{"compound": "ordered Hg0.4Zn0.6O", "space_group": "Pc, monoclinic", "method": "r²SCAN+rVV10", "density [g/cm³]": 8.54, "energy above competing phases [meV/atom]": 20, "cohesive energy [eV/atom]": 3.24}
{"compound": "Ti2B2N", "space_group": "R-3m", "method": "r2SCAN", "shear modulus [GPa]": 214.5, "Young's modulus [GPa]": 509}